Calculated properties

compound, symmetry, system, method, remark, result
LaAlO3 with an amorphous structure, -, "reaction Al-O + H2 → Al-H + H-O of one molecule with one Al-O bond, at a 1.78 Å scissile bond chosen as representative, where the attacked aluminum has 4 O ligands and the leaving oxygen binds 2 Al and 1 La at 114° and 122° to the bond", r2SCAN on r2SCAN+rVV10 geometries, not checked against measurements; a learned potential made the glass; the search is unsure in glasses with a metal, ΔE(free molecule + empty glass → pre-reaction complex) 0.25 eV
a regular Si-Si bond with added 2 F near the interface of SiO2 on relaxed Si0.5Ge0.5(001), -, 0.7 Å into the Si0.5Ge0.5 from interface 2, r2SCAN, one site in one model; not checked against measurements, "passivation reaction energy relative to F2 molecules, with the Fermi level at Si0.5Ge0.5 midgap (negative if exothermic) -7.91 eV; passivation reaction energy (negative if exothermic) from 2 HF, releasing H2 (Fermi level at mid-gap of Si0.5Ge0.5) -2.28 eV"
"aqueous conversion of [Ti(H2PO4)2(OH)3(H2O)]⁻ (octahedral, singlet, ligand bound by 2 phosphoryl O, protonated at phosphoryl O ×4) to [Ti(HPO4)(H2PO4)(OH)2(H2O)]⁻ (octahedral, singlet, ligand bound by 3 phosphoryl O, protonated at phosphoryl O ×3)", -, "balanced by liquid water; ligand, in any protonation state: phosphate", LC-ωPBE-D3(BJ)/SMD//B3LYP-D4 with no outer waters, not checked against measurements, standard Gibbs energy change at 25 °C -12.9 kJ/mol
B3-type ZnO with cation-site occupancies of 8.33% Na and 8.33% Ga, -, "unstressed, disorder represented by a single Zn40Na4Ga4O48 quasirandom cell", LDA, not checked against measurements, relative energy with respect to the wurtzite phase -0.3 meV per formula unit
"hydroxylated α-cristobalite SiO2(101) (single silanols, 4.9 OH/nm²)", -, "O atom (in ClHO2V; bonded to V) of the adsorbed product of the step O-VOCl2* + H2O → O-VOCl(OH)* + HCl (earlier: VOCl3 binds at O-H and loses Cl as HCl), adsorbed at a surface density of 0.61 × 10¹⁴ per cm²", r2SCAN ΔSCF on r2SCAN+rVV10 geometries, not checked against measurements; the product may have lower forms, "EB(O 1s) − EB(O 1s, O bonded to V in VOCl3 gas) -1.29 eV; initial-state component of the O 1s binding energy shift with respect to O bound to V in gaseous VOCl3 -0.72 eV; final-state effect on the O 1s core-electron binding energy shift from O bonded to V in gaseous VOCl3 -0.57 eV"
GaP (F-43m) with Te replacing 1.56% of the P atoms (3.9×10²⁰ cm⁻³), -, "without spin-orbit coupling, periodic arrangement of neutral dopant atoms, undoped bulk r2SCAN cell dimensions", r2SCAN, not checked against measurements; the sampled k-points may miss some valleys, height of the Fermi level above the conduction band bottom 0.138 eV
corundum (Al2O3), -, "complex formed by an Y dopant on an Al site and an O vacancy defect, ground-state structure at each charge state q", r2SCAN, the supercell may bias an open shell's anisotropy; not checked against measurements, "min eig(Pij), elastic dipole tensor, q = +1, EF − E_VBM = 0 (positive for expansion) 12.2 eV; intermediate principal component of the defect elastic dipole in charge state +1, Fermi energy at the valence-band maximum, positive for a defect that expands the host 15.7 eV; largest principal value of the elastic dipole tensor in charge state +1 with the Fermi level at the VBM (positive for lattice expansion) 18.2 eV"
wurtzite AlN, No. 186, "interstitial Ni, charge state +1, 1 unpaired electron, free-carrier scattering neglected, defect concentration 1×10²⁰ cm⁻³, directionally averaged", PBEsol (partly with r2SCAN force constants) + T-matrix and Boltzmann transport, the same calculation in r2SCAN missed its lab check on dopants that give free carriers; the defect's scattering is probably a little low; leaves out scattering by the defect's spin or reorientation; sensitive to a small gap between the defect's levels, reduction in lattice thermal conductivity at room temperature 67 %; defect contribution to the thermal resistivity at room temperature 6.4 m K/kW
V_N + O near the Al2SiO5/GaN(0001) interface, -, "Ga-face GaN(0001)/Al2SiO5, interface no. 1, 1.5 Å on the GaN side", HISS, one site in one model; a metastable level in HSE06; the same calculation in HSE06 missed its lab check, Fermi level position above the GaN VBM where the stable charge state changes between 0 and -1 3.99 eV
glassy InGaZnO4, -, "Zn atom (neighbours O at 1.90, 1.92 and 2.01 Å; nearest metal In at 2.95 Å; 1.65 Å from the defect) with the most spin in its sphere at an O vacancy with one H 3.5 Å away (charge 0; as H on metal; the missing O was bonded to 1 In, 1 Ga and 2 Zn; the metals nearest to the vacant site are Zn at 1.6 Å, Ga at 2.1 Å, Zn at 2.2 Å, Zn at 2.2 Å and Zn at 3.6 Å)", r2SCAN, a learned potential made the glass; this form is never the stable one in HSE06, s-projected atomic spin population (PAW sphere) 0.029 electrons; α minus β p-electron population in the atom's PAW sphere 0.040 electrons; d-projected spin population within the atomic PAW sphere 0.008 electrons
HfO2/SiO2 on strained Si0.75Ge0.25(001) with the in-plane lattice constant of Si, -, "O atom (bonded to 2 Si at 1.65 to 1.67 Å with an angle of 138°; 2.4 Å from the defect's centre; 0.1 Å into the Si0.75Ge0.25 from the Si0.75Ge0.25/SiO2 interface at the channel's upper face) at a Si dangling bond (backed by one Ge, one O and one Si) with added Br (charge 0; 0.2 Å into the Si0.75Ge0.25 from the Si0.75Ge0.25/SiO2 interface at the channel's upper face) in a stack", PBEsol ΔSCF on HSE06 geometries, atoms' shifts narrowly missed their lab check; one small model of the interface; the alloy is an ordered stand-in, XPS binding-energy shift of O 1s from the same atom's defect-free value 0.14 eV; initial-state O 1s binding energy shift relative to the same atom in the defect-free structure 0.21 eV; final-state relaxation contribution to the O 1s BE shift vs. the same atom with no defect -0.07 eV
surface reaction SiH2OC(CH3)(CHC(CH3)(O))_ads → acac_ads + SiH2_ads on Ir(100), -, acac: acetylacetonate, harmonic transition-state theory on optB88-vdW//rev-vdW-DF2, the same calculation in rev-vdW-DF2 missed its lab check on barriers; the saddle is mainly another motion than the bond's breaking; further bonds break past the saddle, "log10 k_fwd (s⁻¹) at 200 °C 10.5; log10 k_fwd (s⁻¹) at 300 °C 10.9; log10 k_fwd (s⁻¹) at 400 °C 11.2; lg(k_rev/s⁻¹) at 300 °C, site-normalised, unit coverages 10.3"
N diffusion along the bcc Ta Σ3[1-10](112) STGB, -, -, r2SCAN, this method missed its lab check, "activation energy for diffusion along [1-10] (including any defect formation energy) 2.01 eV; activation energy for diffusion along [11-1] (including any defect formation energy) 1.99 eV; minimum activation energy over directions, referenced to bulk diffusion 0.44 eV; activation energy in the easiest direction minus the bulk value, plus the segregation energy 0.06 eV"
rock-salt MgO, -, "complex formed by a F dopant on an O site and a Ti dopant on a Mg site, charge +1, spin 1, about C4v symmetry, nucleus: Ti with 5 O at 2.13 to 2.16 Å and 1 F at 2.24 Å, part of the defect and with the most spin", DD-PBE0 on HSE06 geometries, "transition-metal guests' couplings missed their lab check; much of the isotropic part may be the PAW potential's error; the orbital term is left out, and may be large", isotropic part of the ⁴⁷Ti hyperfine tensor 42.8 MHz
cubic In2O3, -, "complex formed by a Mg dopant on an In site and a W dopant on an In site, +2 charge state, at the In site coordinated by 6 O (2.18 Å) and the one coordinated by 6 O (2.13–2.23 Å)", r2SCAN, such values missed their lab check, "initial-state O 1s core-level shift ΔEB with respect to the perfect crystal for the atom at 3.0 Å from the defect centre 1.55 eV; initial-state O 1s core-level binding energy shift relative to the pristine crystal, averaged over 2 atoms at 3.5 Å from the defect center (lower value of 2 inequivalent site types at that distance) 0.04 eV; initial-state ΔEB(O 1s) w.r.t. perfect crystal (one atom at r = 3.5 Å from defect center, higher-valued of 2 site types at this r) 1.49 eV"
baddeleyite (ZrO2), -, "complex formed by a Ge dopant on a Zr site and a Si dopant on a Zr site, charge +1, spin 1/2, about C1 symmetry, nucleus: Zr with 7 O at 2.04 to 2.27 Å, 2.25 Å from the atom with the most spin", PBEsol on HSE06 geometries, the isotropic part lacks core polarization, anisotropic component (A∥ − A_iso)/2 of the ⁹¹Zr hyperfine tensor 0.22 MHz
CH3CH2I* → CH2CH2I* + H* on Mo(110) precovered with 8.9 Cl/nm², -, surface cell area 1.12 nm², harmonic transition-state theory on optB88-vdW//rev-vdW-DF2, "the same calculation in rev-vdW-DF2 missed its lab check on clean surfaces' barriers; the barrier may be too high, as the path starts above the reactants' lowest state; the layer rearranges into a higher form than its reference, and a lower one may exist", "log10 k_fwd (s⁻¹) at 200 °C -6.8; log10 k_fwd (s⁻¹) at 300 °C -3.6; log10 k_fwd (s⁻¹) at 400 °C -1.3; log10(sr) at 300 °C, with sr the reactive sticking coefficient without blocking by the layer -16.4"
a bilayer of GaSe-type Ga2SSe (S-Ga-Ga-Se from the bottom) on HfS2 in AbC AccA stacking, -, "sites lettered from the bottom, anions in capitals, strained to a common lattice", r2SCAN+rVV10, not checked against measurements, vertical distance between the nearest atomic planes of adjacent layers 3.111 Å; change in electrostatic potential from the bottom vacuum to the top vacuum 224.0 mV; interlayer shear phonon frequency with the layers treated as rigid 15.0 cm-1; layer-breathing mode (LBM) frequency for rigid layers 29.6 cm-1; areal density of electrons transferred from the bottom to the top layer -0.50 ×10¹² cm⁻²
diffusion of the F interstitial or interstitialcy along the Σ3 (111)[1-10] symmetric tilt grain boundary in rock-salt TiN, -, -, r2SCAN, not checked against measurements, "migration energy barrier in the [1-10] direction 2.46 eV; migration energy barrier in the [11-2] direction 2.46 eV; lowest-direction migration energy relative to bulk 1.32 eV; migration barrier in the easiest direction minus the bulk's, plus the segregation energy -0.88 eV"
ordered ZnSe0.25S0.75, No. 215, "B dopant on a Zn site, alloy with ordered site occupancies", DD-RSH-CAM, -, distance between B and its nearest neighbor S in the +1 charge state 1.97 Å; magnitude of the B displacement from its lattice site for defect charge +1 0.02 Å; distance between B and its nearest neighbor S in the -1 charge state 1.90 Å; magnitude of the B displacement from its lattice site for defect charge -1 1.16 Å
Ar at the Cu(111)/bcc Ta(110) coincidence interface, -, "interfacial solute density of one atom per 0.78 nm², 14:10 surface cells in coincidence at 10.2°, tantalum layer strained by 3.1% and -2.7%", RPBE, "the same calculation in r2SCAN missed its lab check; an idealized interface, with no sites tried inside the Ta; the conductor would break within itself first", "change in ideal work of separation per segregant atom, Rice-Wang thermodynamic model, segregant on the Ta fracture surface (negative if embrittling) -5.09 eV"
anatase TiO2 with 1 In for Ti and 1 V for Ti in 16 formula units, -, "lowest arrangement found, stress-free, space group P1", DD-PBE0 on r2SCAN+rVV10 geometries, not checked against measurements, calculated VBM–CBM gap 3.4 eV
Hf2Si2O5N2 with an amorphous structure, -, "reaction Hf-O + HBr → Hf-Br + H-O of one molecule with one Hf-O bond, at one 2.24 Å bond picked for a low product, with the attacked Hf bonded to 6 O, and the leaving O to 1 Si and 2 Hf at angles of 98° and 142° to the bond, before the molecule comes", r2SCAN+rVV10, a learned potential made the glass, net Bader charge of the hafnium atom under attack 2.64 e; QTAIM charge of the leaving O atom -1.51 e
Ga-Zn-O in the amorphous phase (Ga:Zn at. ratio 5:1), -, "Ga atom (bonded to 4 O; to 5 O without the defect; 1.96 Å from the defect) at an O vacancy holding one H (charge +1; as H on metal; the missing O was bonded to 3 Ga; nearest metals Ga at 1.6 Å, Ga at 2.0 Å, Ga at 3.0 Å, Ga at 3.1 Å and Zn at 3.3 Å)", HSE06 on r2SCAN geometries, such values missed their lab check; a learned potential made the glass; includes a lasting rearrangement of the glass, ⁷¹Ga quadrupole coupling constant (C_Q) 13.2 MHz
SiCl4 adsorbate on Si-terminated NiSi2(111) bearing 8.7 Cl atoms nm⁻², -, surface cell area 1.15 nm², RPBE//rev-vdW-DF2, the same calculation in rev-vdW-DF2 missed its lab check on clean surfaces; the surface itself rearranges, adsorbate binding energy (negative = attractive) 0.20 eV; change in adsorption energy relative to the clean surface (positive = weaker binding) -0.03 eV
"hexagonal AlN (layered, sheets fixed flat) with an average Y cation-site occupancy of 16.7% and the dopants limited to every second layer perpendicular to c", -, "Al40Y8N48 periodic cell, no epitaxial constraint, relaxed lattice", r2SCAN+rVV10, -, effective coordination number (ECN) of Al 4.3; mean interatomic distance from Al to its bonded neighbors 1.974 Å; effective coordination number (ECN) of Y 4.8; mean interatomic distance from Y to its bonded neighbors 2.183 Å; effective coordination number (ECN) of N 4.2; mean interatomic distance from N to its bonded neighbors 1.995 Å
"hydroxylated rutile SnO2(110), with 4.7 terminal OH and 4.7 bridging OH per nm²", -, "ordered monolayer of the aminosilane C8H21NSi (O-H* + R-SiMe2(NMe2) → O-SiMe2R* + HNMe2, R = butyl)", BEEF-vdW on rev-vdW-DF2 geometries, this kind of calculation missed its lab check; sensitive to the slab's thickness, coverage Γ with the lowest energy per adsorbed molecule (2.33 or 3.11) 2.33 molecules/nm²
reactant complex of the gas-phase ligand exchange MoO2(acac)2 + Al(CH3)2Cl → MoO2(acac)Cl + Al(acac)(CH3)2, -, singlet; acac: acetylacetonate, ωB97X-V, -, Mo–O distance (bond broken in the reaction) 1.94 Å; Mo–O Mayer BO (bond cleaved in the reaction) 1.13; Al–Cl distance (bond broken in the reaction) 2.19 Å; Al–Cl Mayer BO (bond cleaved in the reaction) 0.91; Mo-Cl bond distance (bond that forms during the reaction) 4.26 Å; MBO of the Mo–Cl bond that forms in the reaction 0.00
ordered Hf0.5Zr0.5O2, No. 7, "Rh dopant on a Hf site, net magnetization 1 μB (q = 0), 0 μB (q = -1)", HISS, "the host also self-traps holes; such barriers missed their lab check, and real ones can be far lower", "Eb (Marcus), hole capture, q = -1 0.43 eV"
NbSi2, No. 180, Co dopant on a Nb site, PBEsol on r2SCAN geometries, -, magnetic moment on the Co atom 0 μB
wurtzite AlN with Zn on 25% of the cation sites and Ge on 25% of the cation sites, -, "stress-free, one quasi-random Al24Zn12Ge12N48 cell, uniform polarization reversal through the layered hexagonal structure", r2SCAN, the same calculation in r2SCAN+rVV10 missed its lab check; real films switch at far lower fields, "intrinsic coercive field for forward switching, from the steepest slope of the energy path 42.8 MV/cm; Ec (intrinsic, max. path slope, backward) 40.8 MV/cm"
aqueous-phase oxidation of the Si-Si bond of Si(OH)3-Si(GeH3)3 (SiGe cluster model) by PAA, -, "reactants plus 3 explicit H2O, etchant conc. 1 M, multistep oxidative route", ωB97M-V/SMD//B3LYP-D4, this method missed its lab check, "electronic energy of the reactant complex relative to the isolated reactants -57.5 kJ/mol; Eel(TS1) − Eel(separated reactants) for Si–O bond formation with H transfer 7.0 kJ/mol; ΔEel (separated reactants → INT1 adduct) -12.4 kJ/mol; ΔE_elec of the H-transfer transition state TS2 vs. separated reactants -11.7 kJ/mol; electronic energy of the addition intermediate Int2 relative to the separated-reactant asymptote -28.0 kJ/mol; electronic energy of the third transition state relative to the separated reactants (Si-O forms, Si-Si breaks, O-O breaks and H transfer) 0.4 kJ/mol"